Simulation summary

BEEF-vdW (Quantum ESPRESSO, free layers: 2, k points: 12, layers: 4) predicts that O* on the Pd(111)-supported Pt monolayer with +2% applied strain has a differential O adsorption energy from 1/2 to 1 ML of 0.34 eV.

the mean of r2SCAN and BEEF-vdW predicts that O/Re(1 ML)/Co/Ru(0001) has a differential O adsorption energy from 1/2 to 1 ML of -3.13 eV and a layer inversion energy for the two outermost layers under adsorbed oxygen of -0.12 eV atom⁻¹.

the mean of r2SCAN and BEEF-vdW gives chemisorbed oxygen on Ru/Os(0001) capped with one monolayer of Os (+3% strain) a differential O adsorption energy from 1/2 to 1 ML of -1.73 eV and a layer inversion energy for the two outermost layers under adsorbed oxygen of -0.15 eV atom⁻¹.

HSE06 (VASP, free layers: 2, k points: 12, layers: 6) gives O* on the Rh(111)-supported Ru monolayer with +0.7% applied strain a differential O adsorption energy from 1/2 to 1 ML of -1.78 eV.

BEEF-vdW (Quantum ESPRESSO, free layers: 3, k points: 12, layers: 7) predicts that O on Os(0001) under +5% strain has a differential O adsorption energy from 1/2 to 1 ML of -1.83 eV.

the mean of r2SCAN and BEEF-vdW predicts that chemisorbed oxygen on Cr/V(110) capped with one monolayer of V (+2% strain) has a differential O adsorption energy from 1/2 to 1 ML of -3.61 eV and a layer inversion energy for the two outermost layers under adsorbed oxygen of 0.44 eV atom⁻¹.

r2SCAN (our DFT code, free layers: 2, k points: 12, layers: 4) gives O on Cu(111) a differential O adsorption energy from 1/2 to 1 ML of 1.07 eV.

RPA (VASP, free layers: 2, layers: 4) predicts that atomic oxygen on the Ir monolayer supported on Pt/Pd(111) at a strain of +4% has a differential O adsorption energy from 1/2 to 1 ML of -1.34 eV.

RPA (VASP) predicts that O* on the Pt(111)-supported Rh monolayer with +7% applied strain has a differential O adsorption energy from 1/2 to 1 ML of -1.76 eV.

RPA (VASP, k points: 12) gives atomic oxygen on the Cu monolayer supported on Rh/Ru(0001) at a strain of +3% a differential O adsorption energy from 1/2 to 1 ML of 0.35 eV.

the mean of r2SCAN and BEEF-vdW gives O on Ru(0001) under +0.5% strain a differential O adsorption energy from 1/2 to 1 ML of -1.71 eV and a layer inversion energy for the two outermost layers under adsorbed oxygen of 0.00 eV atom⁻¹.

the mean of r2SCAN and BEEF-vdW predicts that O* on the W(110)-supported Al monolayer with -3.2% applied strain (remark: the structure didn't stay intact) has a differential O adsorption energy from 1/2 to 1 ML of -4.75 eV and a layer inversion energy for the two outermost layers under adsorbed oxygen of 1.0 eV atom⁻¹.

r2SCAN (our DFT code, four layers) gives O on Pt(111) under +7% strain a differential O adsorption energy from 1/2 to 1 ML of -0.41 eV.

RPA (GPAW, free layers: 2, layers: 4) gives oxygen on V(110) at +2% strain a differential O adsorption energy from 1/2 to 1 ML of -3.69 eV.

HSE06 (VASP, free layers: 2, k points: 12, layers: 4) predicts that O* on the Ru(0001)-supported Pd monolayer with +0.8% applied strain has a differential O adsorption energy from 1/2 to 1 ML of 1.60 eV.

the mean of r2SCAN and BEEF-vdW gives oxygen on a monolayer of Ta on Mo(110) a differential O adsorption energy from 1/2 to 1 ML of -3.61 eV and a layer inversion energy for the two outermost layers under adsorbed oxygen of 0.25 eV atom⁻¹.

HSE06 (our DFT code, cutoff ev: 600, free layers: 2, k points: 12, layers: 4) predicts that O* on the Ru(0001)-supported Tc monolayer with +2% applied strain has a differential O adsorption energy from 1/2 to 1 ML of -2.94 eV.

the mean of r2SCAN and BEEF-vdW predicts that the monolayer Tc/Rh(111) surface with adsorbed oxygen has a differential O adsorption energy from 1/2 to 1 ML of -2.94 eV and a layer inversion energy for the two outermost layers under adsorbed oxygen of 0.37 eV atom⁻¹.

HSE06 (our DFT code) predicts that atomic oxygen on the Al monolayer supported on Ag/Au(111) at a strain of +2% has a differential O adsorption energy from 1/2 to 1 ML of -5.86 eV.

HSE06 (our DFT code, free layers: 4, k points: 12, layers: 7) predicts that oxygen on a monolayer of Re on Ir on Re(0001) at +6% strain has a differential O adsorption energy from 1/2 to 1 ML of -3.39 eV.

the mean of r2SCAN and BEEF-vdW predicts that oxygen on Re(0001) at +9% strain has a differential O adsorption energy from 1/2 to 1 ML of -3.29 eV and a layer inversion energy for the two outermost layers under adsorbed oxygen of 0.00 eV atom⁻¹.

r2SCAN (our DFT code, free layers: 2, k points: 12, layers: 4) gives oxygen on a monolayer of Re on Mo(110) at +1% strain a differential O adsorption energy from 1/2 to 1 ML of -2.98 eV.

RPA (GPAW, cutoff ev: 600) gives an oxygen adlayer on Al(111) with the second metal layer replaced by Mo a differential O adsorption energy from 1/2 to 1 ML of -5.28 eV.